Simulation summary

According to r2SCAN+rVV10, the reaction La-O-H* + Sn(NMe2)4 → La-O-Sn(NMe2)3* + HNMe2 (next cycle's ligand exchange; following O-H* + LaCp3 → O-La(C5H5)2* + CpH and then O-La(C5H5)2* + H2O → O-La(C5H5)(OH)* + CpH and then O-La(C5H5)(OH)* + H2O → O-La(OH)2* + CpH; the grafted La is bonded to two O and two OH of the surface) on (101) face of α-cristobalite (SiO2) bearing 4.9 single silanols (≡Si–OH) per square nanometre (simulation cell of area 1.63 nm²) (remark: the reference surface relaxed to a lower form; the starting fragment isn't quite the equation's) has a vibrational zero-point contribution to the energy barrier from the adsorbed state of -0.08 eV, a vibrational zero-point contribution to the saddle-point energy relative to the reactants at infinite separation of -0.08 eV, a vibrational zero-point contribution to the adsorption energy ΔE_ads in the pre-reaction complex of 0.00 eV and a ZPE contribution to ΔE_rxn (separated products relative to separated reactants) of -0.03 eV.